First-principles data

La6In2O (110) surface in Fm-3m / r²SCAN / adsorption energy of whole H2 in r2SCAN: -0.11 eV
ScIrGe (101) surface in Pnma / r²SCAN / adsorption energy of whole H2 in r2SCAN: -0.23 eV
SrV3O6 (110) surface in Immm / r²SCAN / adsorption energy of whole H2 in r2SCAN: -0.11 eV
trirutile Ta2VO6 (110) surface / r²SCAN / adsorption energy of whole H2 in r2SCAN: -0.30 eV
antiperovskite Ti3InN (100) surface / r²SCAN / adsorption energy of whole H2 in r2SCAN: -0.37 eV
Sc3InS (201) surface in Pnma / r²SCAN / adsorption energy of whole H2 in r2SCAN: -0.39 eV
Tc3Ni7 in C2/m, (11-2) surface / r²SCAN / adsorption energy of whole H2 in r2SCAN: -0.66 eV
Sc7As3 (110) surface in I4/mcm / r²SCAN / adsorption energy of whole H2 in r2SCAN: -0.25 eV